Compound  System  Method  Shortest adsorbate-surface H(ads)···S(surf) contact (non-bonded) [Å]  Maximum change in C–F bond length upon adsorption [Å]  Maximum change in C–H bond length upon adsorption [Å]
freestanding WS2 monolayer with adsorbed CHF3  adsorbed without dissociation, 0.72/nm²  r²SCAN+rVV10  3.09  -0.002  0.001